Calculated properties

According to HSE06 hybrid DFT, orthorhombic SrGa2IBr5 (P212121) has a calculated minimum direct band gap of 4.20 eV.
At the HSE06 hybrid DFT level, orthorhombic RbP4N7 (Pnma) shows a calculated minimum direct band gap of 5.37 eV.